Calculated properties

At the r²SCAN level, MnNi2PdPt (space group P2_1/m, no. 11) shows a states at Fermi level with spin-orbit coupling of 0.74 per eV per atom.
At the r²SCAN level, Ba2In3Al4Sn (space group P-4m2, no. 115) shows a states at Fermi level with spin-orbit coupling of 0.23 per eV per atom.
At the r²SCAN level, Ni3TeSe (space group P2_1/m, no. 11) shows a states at Fermi level with spin-orbit coupling of 0.60 per eV per atom.
At the r²SCAN level, V6PdSn (space group Pm-3, no. 200) shows a states at Fermi level with spin-orbit coupling of 1.16 per eV per atom.
At the r²SCAN level, YCoSn (space group P-62m) shows a states at Fermi level with spin-orbit coupling of 0.47 per eV per atom.
According to r²SCAN, CoNi6Pt (space group P-6m2) has a states at Fermi level with spin-orbit coupling of 1.50 per eV per atom and a cohesive energy with spin-orbit coupling of 4.64 eV/atom.
At the r²SCAN level, La5Au4Ga (space group P4/mmm, no. 123) shows a states at Fermi level with spin-orbit coupling of 0.65 per eV per atom.
At the r²SCAN level, RuPtIn2 (space group P4/mmm) shows a states at Fermi level with spin-orbit coupling of 0.26 per eV per atom.
According to r2SCAN+rVV10, PuMg2Sb2 (space group P-3m1, no. 164) has a states at Fermi level with spin-orbit coupling of 0.46 per eV per atom.
According to r²SCAN, Y3Pd2Sn4 (space group C2/m, no. 12) has a states at Fermi level with spin-orbit coupling of 0.57 per eV per atom.
At the r²SCAN level, ordered Hf0.5Zr4.5Zn (space group P4/mmm, no. 123) shows a states at Fermi level with spin-orbit coupling of 0.97 per eV per atom and a cohesive energy with spin-orbit coupling of 5.00 eV/atom.
At the r²SCAN level, Ca2Pt4CuGa3 (space group P-4m2, no. 115) shows a states at Fermi level with spin-orbit coupling of 0.38 per eV per atom.
At the r²SCAN level, TlMgRu2O8 (space group C2/m, no. 12) shows a states at Fermi level with spin-orbit coupling of 0.30 per eV per atom.
At the r²SCAN level, Ir3Te2Se6 (space group R-3, no. 148) shows a states at Fermi level with spin-orbit coupling of 0.41 per eV per atom.
At the r²SCAN level, CePuVN4 (space group P-1, no. 2) shows a states at Fermi level with spin-orbit coupling of 0.47 per eV per atom.
At the r²SCAN level, Hf2Ru5B2As (space group P4/mbm, no. 127) shows a states at Fermi level with spin-orbit coupling of 0.30 per eV per atom.
According to r2SCAN+rVV10, Sr4BiAs2 (space group I-42d, no. 122) has a states at Fermi level with spin-orbit coupling of 0.60 per eV per atom.
At the r²SCAN level, Ca2In3Sn (space group Pmm2, no. 25) shows a states at Fermi level with spin-orbit coupling of 0.47 per eV per atom.
At the r²SCAN level, GdMgAu (space group P-62m) shows a states at Fermi level with spin-orbit coupling of 0.63 per eV per atom.
At the r²SCAN level, YbIrO3 (space group Cmcm, no. 63) shows a states at Fermi level with spin-orbit coupling of 0.82 per eV per atom.
According to r²SCAN, Hf5TaC4 (space group C2/m, no. 12) has a states at Fermi level with spin-orbit coupling of 0.48 per eV per atom and a cohesive energy with spin-orbit coupling of 7.63 eV/atom.
According to r²SCAN, ScTa6C3S6 (space group C2/m) has a states at Fermi level with spin-orbit coupling of 0.24 per eV per atom and a cohesive energy with spin-orbit coupling of 6.80 eV/atom.
At the r²SCAN level, Lu2OsB6 (space group Pbam, no. 55) shows a states at Fermi level with spin-orbit coupling of 0.07 per eV per atom and a cohesive energy with spin-orbit coupling of 6.70 eV/atom.
At the r²SCAN level, La2PtSn4 (space group Amm2, no. 38) shows a states at Fermi level with spin-orbit coupling of 0.39 per eV per atom.
According to r²SCAN, Ag6Au2Zn (space group C2/m, no. 12) has a states at Fermi level with spin-orbit coupling of 0.26 per eV per atom.
At the r²SCAN level, La6Au2Al (space group Immm, no. 71) shows a states at Fermi level with spin-orbit coupling of 1.13 per eV per atom.
According to r²SCAN, YIr2Al10 (space group Cmcm, no. 63) has a states at Fermi level with spin-orbit coupling of 0.30 per eV per atom and a cohesive energy with spin-orbit coupling of 4.67 eV/atom.
At the r2SCAN+rVV10 level, Cs3PbU3Se8 (space group R-3m) shows a states at Fermi level with spin-orbit coupling of 0.31 per eV per atom.
At the r²SCAN level, SrZnSn2 (space group P2_1/m, no. 11) shows a states at Fermi level with spin-orbit coupling of 0.23 per eV per atom.
According to r²SCAN, BaFe3Sn6 (space group Cmcm) has a states at Fermi level with spin-orbit coupling of 0.43 per eV per atom.
At the r²SCAN level, La3YAu2 (space group Pmc2_1, no. 26) shows a states at Fermi level with spin-orbit coupling of 0.84 per eV per atom.
At the r²SCAN level, Ce2TiReN6 (space group P21/c) shows a states at Fermi level with spin-orbit coupling of 0.38 per eV per atom.